Calculated properties

r2SCAN+rVV10 predicts that GaSr$_2$S$_3$ in C2/m has a ρ$_{calc}$ of 3.54 g/cm³, an energy relative to competing phases of 72 meV atom⁻¹ and a cohesive energy of 4.54 eV/atom.

DFT (r2SCAN) gives RhMg$_2$LiF$_8$ in P$\bar{4}$2$_1$m a ρ$_{calc}$ of 3.90 g/cm³ and a cohesive energy of 4.49 eV/atom.

r2SCAN+U+rVV10 predicts that Cu$_3$Si$_4$O$_{12}$H$_2$ in C2/c has a ρ$_{calc}$ of 3.65 g/cm³ and an energy relative to competing phases of 17 meV atom⁻¹.

DFT (r2SCAN) predicts that KLa3B24 in Im-3m has a ρ$_{calc}$ of 4.11 g/cm³, an energy relative to competing phases of -10 meV atom⁻¹, a cohesive energy of 6.30 eV/atom and a density of states at the Fermi level of 0.08 per eV per atom.

r2SCAN+rVV10 predicts that MgCu$_2$GeSe$_4$ in I$\bar{4}$2m has a ρ$_{calc}$ of 5.02 g/cm³, an energy relative to competing phases of 24 meV atom⁻¹ and a cohesive energy of 3.68 eV/atom.

DFT (r2SCAN) gives Y$_9$CN$_5$F$_6$ in Cm a ρ$_{calc}$ of 5.49 g/cm³, an energy relative to competing phases of 8 meV atom⁻¹, a cohesive energy of 6.23 eV/atom and a density of states at the Fermi level of 0.14 per eV per atom.

r2SCAN+U predicts that Ba2Sr3V3O13 in P63/m has a ρ$_{calc}$ of 4.32 g/cm³ and an energy relative to competing phases of 36 meV atom⁻¹.

Experiment gives Mg3P2 (Ia-3) a density of 2.06 g/cm³ (cubic, anti-Mn2O3 type). DFT (r2SCAN) gives trimagnesium diphosphide (Mg$_3$P$_2$) in Ia$\bar{3}$ a ρ$_{calc}$ of 2.07 g/cm³, an energy relative to competing phases of -212 meV atom⁻¹ and a cohesive energy of 3.20 eV/atom.